r2SCAN run on ZnAl2SeS3 (Cm) finished: computed smallest valence-to-conduction band gap at the same k-point = 3.168 eV
HSE06 run on sodium scandium chloride Na2ScCl5 (P4/mmm) finished: computed smallest valence-to-conduction band gap at the same k-point = 4.738 eV